Calculated properties

LAK on r2SCAN geometries gives an O atom (bonded to 1 In and 2 Ga; 3.08 Å from the defect) at interstitial H (charge -1; as H on metal; nearest metals Zn at 1.7 Å, In at 1.9 Å, Zn at 3.0 Å, Ga at 3.3 Å and Ga at 3.5 Å) in amorphous InGaZnO4 of low density (5.53 g/cm³) (remark: such values missed their lab check; a learned potential made the glass; usually not the lowest form at this charge) a ¹⁷O quadrupolar coupling constant C_Q of -4.44 MHz.